1. monoclinic Na$_3$Sn$_4$S$_8$ (100) (C2/m, No. 12): DFT (r2SCAN) r2SCAN-calculated energy of nondissociative adsorption of H$_2$O -0.55 eV
2. orthorhombic Pt$_2$PdSi (011) (Pnma, No. 62): DFT (r2SCAN) r2SCAN-calculated energy of nondissociative adsorption of H$_2$O -0.45 eV
3. cubic Ta$_2$NbRe (110) (Fm$\bar{3}$m, No. 225): DFT (r2SCAN) r2SCAN-calculated energy of nondissociative adsorption of H$_2$O -0.83 eV
4. HfTaC2 (R-3m), (10-14) surface: DFT (r2SCAN) r2SCAN-calculated energy of nondissociative adsorption of H$_2$O -0.77 eV
5. L10-ordered MnGa (101): DFT (r2SCAN) r2SCAN-calculated energy of nondissociative adsorption of H$_2$O -0.36 eV
6. tetragonal BiCu$_2$O$_4$ (110) (I4$_1$/a, No. 88): DFT (r2SCAN) r2SCAN-calculated energy of nondissociative adsorption of H$_2$O -0.91 eV
7. AlB2-type MnB$_2$ (0001): DFT (r2SCAN) r2SCAN-calculated energy of nondissociative adsorption of H$_2$O -0.62 eV
8. (110)-oriented CeFe9Si4 surface (I4/mcm, #140): DFT (r2SCAN) r2SCAN-calculated energy of nondissociative adsorption of H$_2$O -0.79 eV
9. double perovskite Sr$_2$MgWO$_6$ (110) (I4/m, No. 87): DFT (r2SCAN) r2SCAN-calculated energy of nondissociative adsorption of H$_2$O -1.14 eV
10. rhombohedral NbW$_4$ (11$\bar{2}$0) (R$\bar{3}$m, No. 166): DFT (r2SCAN) r2SCAN-calculated energy of nondissociative adsorption of H$_2$O -0.83 eV
11. triclinic Ni$_7$PdSi$_8$ ($\bar{1}$11) (P$\bar{1}$, No. 2): DFT (r2SCAN) r2SCAN-calculated energy of nondissociative adsorption of H$_2$O -0.56 eV
12. orthorhombic Pr$_5$CoSb$_2$ (011) (Pnma, No. 62): DFT (r2SCAN) r2SCAN-calculated energy of nondissociative adsorption of H$_2$O -0.85 eV